Simulation summary

Y5RuIr4 (P4/mmm), (110) surface, 7.2 Å film / r2SCAN / calculated band gap: 0.00 eV
AlBaGaO$_4$ (P6$_3$) / r2SCAN / electron effective mass: 0.43 m_e
Ga$_2$Pd$_7$Sc (I4/mmm) / HSE06 / density of states within about 0.2 eV of the Fermi level: 0.140 states/eV per atom
AgGa$_9$In$_2$ (P4/mmm), V$_\text{Ga}^{0}$ (site 2 of 4), supercell size: 24 atoms, reference: pure elements / r²SCAN+D3(BJ)-ATM / formation energy: -0.15 eV
CrMo$_5$N$_8$Ti$_2$ (P3m1), B$_\text{N}$ (site 4 of 8), with 12.5% boron / r2SCAN / lattice constant a: 2.856 Å / lattice constant c: 22.31 Å / mean distance from the doped site to its 6 nearest neighbours: 2.171 Å / change in volume per atom: 1.634 %
Ni$_8$PtV$_2$ (C2/m) / SevenNet-l3i5 (machine-learned potential) / volume: 11.5 Å³/atom
Ta$_5$W$_2$ (R-3m), Ta$_\text{W}^{0}$, 28-atom cell, W-rich growth conditions / HSE06 (remark: doubtful: it includes the strain energy of another functional's geometry) / formation energy: 0.37 eV
Mo5Se8Te2, sheet / r²SCAN+rVV10 / ionization potential: 5.38 eV
Hf$_2$IrPd (C2/m) / SevenNet-0 (machine-learned potential) (remark: without LO-TO splitting) / highest zone-center phonon: 160 cm-1
AgSr$_8$Zn (Cmmm) / PET-OMat-S (machine-learned potential) / volume: 44.5 Å³/atom
O$_6$Rh$_2$Sr (P-31m) / TPSS / calculated band gap: 0.00 eV
InSiTe$_3$, Ga$_\text{In}$ in a sheet, 1 out of 6 / sX-LDA / calculated widest gap near the Fermi level: 1.006 eV / calculated gap between filled and empty levels: 1.006 eV
AcHO (110) (F-43m), 4.1 Å thick layer / MACE-MPA-0 (machine-learned potential) / surface energy: 0.61 J/m2
CaCl$_6$Mn (C2), two-dimensional crystal, thickness 1 layer / rVV10 / ionization potential: 7.89 eV
AlRu$_2$Sc$_3$ (110) (P4/mmm), 9.1 Å thick layer / r2SCAN / surface energy: 1.88 J/m2
BiIn$_2$O$_5$ (100) (C2/c), 10.3 Å thick layer / r2SCAN (remark: doubtful: the cell's symmetry or starting geometry may have kept it from a lower structure) / work function: 5.61 eV
Al$_3$NbPd$_2$ (101) (P4/mmm), 11.3 Å thick layer / r²SCAN+SOC (remark: doubtful: it includes the strain energy of another functional's geometry) / surface energy: 1.90 J/m2
BrCsFeI$_2$ (C2/m) / PBEsol / mean distance from Br to its nearest neighbour: 2.401 Å / mean distance from I to its nearest neighbour: 2.570 Å
AuGa$_3$Ni$_4$ (P4/mmm), V$_\text{Ga}^{0}$ (site 3 of 3), supercell size: 32 atoms, reference: pure elements / HSE06 (remark: doubtful: it includes the strain energy of another functional's geometry) / formation energy: 1.78 eV
Cr$_5$P$_4$ (I4/m), Mo$_\text{Cr}$ (12-fold site), 1 out of 15 / PBEsol / lattice constant a: 8.754 Å / lattice constant c: 2.943 Å / mean distance from the doped site to its 12 nearest neighbours: 2.558 Å / change in volume per atom: 1.700 %
GdTaO4 (P2/c), V substituting for Ta, 1 in 4 / r2SCAN / net spin moment of the cell: 28 μB / largest spin moment on one atom: 6.750 μB
InNp$_2$Pt$_2$ (100) (P4/mbm), 11.4 Å thick layer / r²SCAN+SOC / work function: 3.19 eV
L12 Fe$_3$Ge, Ag$_\text{Ge}$, with 12.5% silver / r2SCAN / density of states within about 0.4 eV of the Fermi level: 0.507 states/eV per atom / spin polarisation near the Fermi level: -11.65 % / net spin moment of the cell: 60.97 μB / largest spin moment on one atom: 2.722 μB
CHf$_2$Sb (P6$_3$/mmc), Hf$_\text{Sb}^{0}$, 32-site supercell / PBEsol / density of states within about 0.4 eV of the Fermi level: 0.515 states/eV per atom
GeSi$_6$Sn$_5$ (Cm), Mg$_\text{Sn}$ (site 3 of 5), 1 out of 15 / r2SCAN / lattice constant a: 11.70 Å / lattice constant b: 4.000 Å / lattice constant c: 14.22 Å / mean distance from the doped site to its 4 nearest neighbours: 2.687 Å / change in volume per atom: -0.914 %
Ni2CuIn (I-4m2) / PBEsol (remark: without LO-TO splitting) / highest zone-center phonon: 245 cm-1
ordered SnS$_{1.5}$Te$_{0.5}$ (C2/m), two-dimensional crystal, layer count 2 / LDA / electron affinity: 5.57 eV
C$_2$Ge$_3$Si$_2$Sn (Pmm2) / r2SCAN / density: 5.365 g/cm³ / mean distance to the nearest neighbour: 2.089 Å / lattice constant a: 2.720 Å / lattice constant b: 8.722 Å / lattice constant c: 5.438 Å / mean distance from Si to its nearest neighbour: 1.984 Å
Cu$_3$Ni$_8$ (C2/m), N$_\text{i}^{0}$, 33-site supercell / r2SCAN / largest shift of a host atom: 0.128 Å
MgPd$_4$ScSn$_2$ (R-3m) / GAM / density of states within about 0.4 eV of the Fermi level: 0.444 states/eV per atom
HgO$_2$Rb$_2$ (I4/mmm), Cd$_\text{Hg}$, 1 out of 9 / r²SCAN+rVV10 / calculated widest gap near the Fermi level: 2.464 eV / calculated gap between filled and empty levels: 2.464 eV
PdSn$_3$Sr (I4mm), Ba$_\text{Sr}$, 1 out of 5 / r2SCAN / lattice constant a: 4.841 Å / lattice constant c: 11.32 Å / mean distance from the doped site to its 17 nearest neighbours: 3.732 Å / change in volume per atom: 0.717 %